With HISS, we obtain for missing O atom with N added, near the boundary of amorphous Al2O3 on amorphous InGa3Zn2O8 (5.2 Å into the amorphous Al2O3 from interface 1) (remark: one site in one model; a metastable level in HSE06; includes a wider rearrangement of the stack; the same calculation in HSE06 missed its lab check) a trap energy E_T − E_V for the +4/+3 transition, with respect to the a-InGa3Zn2O8 valence band of 1.40 eV, a trap energy E_T − E_V for the +3/+2 transition, with respect to the a-InGa3Zn2O8 valence band of 2.52 eV and a trap energy E_T − E_V for the +2/+1 transition, with respect to the a-InGa3Zn2O8 valence band of 2.31 eV.